First-principles data

compound  symmetry  method  enthalpy of mixing ΔH_mix from the P21/m end members YMoN₃ and LaMoN₃ [meV per atom]
LaYMo2N6  Pm  DFT (r2SCAN)  17.82